First-principles data

DFT-PBEsol predicts that NiPd3(100) surface in #139 (7.6 Å thick layer) has a density of states within about 0.2 eV of the Fermi energy of 1.672 states/eV per atom, a spin polarization ratio near the Fermi energy of -50.00 % and a maximum site-projected spin moment of 0.967 Bohr magnetons. DFT-r2SCAN gives Sc6S5(110) surface in #12 (5.2 Å thick layer) a density of states within about 0.2 eV of the Fermi energy of 0.759 states/eV per atom.